We ran PBE+D3(BJ) on a two-dimensional crystal of 2H-PbI₂ (3 layers) and found that its electron affinity is 3.84 eV.
When SbSI (Pnma) is calculated with HSE06, the calculated widest gap near the Fermi level is 2.228 eV and the calculated gap between filled and empty levels is 2.228 eV. Measurements on it find an optical gap of 1.95 eV (paraelectric, 300 K, optical absorption edge).
We ran HSE06 on a neutral Br vacancy in CsKBrI (Pmm2) (under +1% of biaxial strain in the (100) plane (on the ordered crystal's own axes), 32-atom cell) (remark: doubtful) and found that its net spin moment of the cell is 1 μB.
When Pb2SSe (P4mm) is calculated with PET-OMAD-S (machine-learned potential), the formation energy is -0.53 eV/atom.
When the (1 0 0) surface plane of TiWO₅ (Pmn2₁) (3.8 Å film) is calculated with PBEsol, the surface energy is 0.48 J/m2.
When a neutral Ti monovacancy in TiSi (Cmmm) (32-atom cell) is calculated with LDA, the density of states within about 0.4 eV of the Fermi level is 0.633 states/eV per atom.
We ran r2SCAN+rVV10 on a neutral Te monovacancy in TaMoS₃Te (P3m1) (24-atom cell, from the pure elements) (remark: doubtful: it includes the strain energy of another functional's geometry) and found that its formation energy is 2.11 eV.
When a neutral Cd vacancy in Cd2ZnS2Se (I-4m2) (30-atom cell) is calculated with LDA, the calculated widest gap near the Fermi level is 0.579 eV and the calculated gap between filled and empty levels is 0.579 eV.
When the (1 0 0) surface plane of IrCoGeSi (P2₁) (4.7 Å film) is calculated with revPBE, the calculated band gap is 0.00 eV.
When Si3C (P-4m2) is calculated with PBEsol, the density of states within about 0.4 eV of the Fermi level is 0.123 states/eV per atom.
When the (110) surface of zinc-blende HgSe (F-43m) (6.6 Å film) is calculated with HSE06, the electron affinity is 4.31 eV.
We ran BLYP on a (001) film of FeCoNi (about 12 Å thick (on the ordered crystal's own axes), with Ru for the outermost Fe) and found that its work function is 4.70 eV.
We ran optB88-vdW on a two-dimensional crystal of FeOCl (Pmmn) (1 layer) (remark: not the ground state) and found that its density of states within about 0.2 eV of the Fermi level is 0.932 states/eV per atom, its spin polarisation near the Fermi level is -39.00 % and its largest spin moment on one atom is 3.559 μB.
We ran PBEsol on a neutral Ta monovacancy (site 1 of 3) in Ta₃WMo₃ (R3m) (28-atom cell) and found that its mean outward shift of the defect site's first shell of neighbours is -0.029 Å and its largest shift of a host atom is 0.119 Å.
When the (0 0 1) surface plane of CuSe₂ (Pa-3) (6.0 Å film) is calculated with LDA, the mean distance to the nearest neighbour is 2.399 Å, the distance between the film's outermost nuclei is 4.377 Å and the shortest distance between two atoms is 2.391 Å.
When the (0 0 1) surface plane of HfMo₂Si₆ (C222) (13.0 Å film) is calculated with r2SCAN, the surface energy is 2.11 J/m2.
When a neutral N monovacancy in TaNbN (P3m1) (27-atom cell, from the pure elements) is calculated with PBEsol, the formation energy is 3.05 eV.
We ran PBEsol on a neutral K vacancy (site 2 of 2) in K3TaNb2O9 (Amm2) (30-atom cell) (remark: doubtful) and found that its net spin moment of the cell is 0.281 μB and its largest spin moment on one atom is 0.025 μB.
When the (0001) surface of Rb3Bi (P63/mmc) (5.8 Å film) is calculated with WC, the ionization potential is 1.27 eV.
We ran PBE+D3(BJ) on a two-dimensional crystal of Sc₂F₃Br₃ (R3) (3 layers) and found that its mean distance to the nearest neighbour is 2.283 Å, its height between the outermost atoms is 13.86 Å and its mean spacing of the layers is 5.619 Å.
We ran SevenNet-l3i5 (machine-learned potential) on LiNbS₃ (R3c) and found that its volume is 19.6 Å³/atom.
When Pd substituting for Cu in Cu2NiTi3S8 (R-3m) (1 in 4) is calculated with PBEsol, the density of states within about 0.4 eV of the Fermi level is 0.446 states/eV per atom, the spin polarisation near the Fermi level is -0.18 %, the net spin moment of the cell is 1.014 μB and the largest spin moment on one atom is 0.630 μB.
When HfSnS₂Se₂ (Pm) is calculated with PBE+D3(BJ), the lattice constant a is 5.938 Å, the lattice constant b is 3.683 Å, the lattice constant c is 6.526 Å, the density is 6.043 g/cm³, the mean distance to the nearest neighbour is 2.589 Å and the β of the conventional cell is 91.28 °.
We ran SevenNet-l3i5 (machine-learned potential) on CuCrF4 (Cmmm) and found that its bulk modulus is 53 GPa.
We ran LAK on the (10-10) surface of wurtzite MgS (P63mc) (13.9 Å film) and found that its ionization potential is 6.55 eV.
When substitutional Au on the Ir site in IrCu₆Al (P4/mmm) (1 in 4) is calculated with LDA, the density of states within about 0.4 eV of the Fermi level is 0.361 states/eV per atom.
We ran PBEsol on the (110) surface of rock-salt YN (Fm-3m) (6.9 Å film) (remark: doubtful: it includes the strain energy of another functional's geometry) and found that its surface energy is 2.14 J/m2.
We ran SevenNet-0 (machine-learned potential) on substitutional F on the O site in Li₃OCl (Pm-3m) (1 in 8) and found that its substitution energy is -1.52 eV.
We ran SevenNet-0 (machine-learned potential) on ordered NaTa₀.₇₅Nb₀.₂₅O₃ (Im-3m) and found that its bulk modulus is 190 GPa.
When rock-salt HfC (Fm-3m) is calculated with PBEsol, the formation energy is -1.00 eV/atom. In the lab, it shows a formation enthalpy of -230.3 kJ/mol (B1, 298 K).
We ran r2SCAN on a neutral O monovacancy (site 2 of 3) in CdZn₂O₃ (Cmc2₁) (24-atom cell, from the pure elements) and found that its formation energy is 3.30 eV.
When the (11-20) surface plane of MgMnMo₂N₄ (P-3m1) (7.1 Å film) is calculated with HSE03, the calculated band gap is 0.00 eV.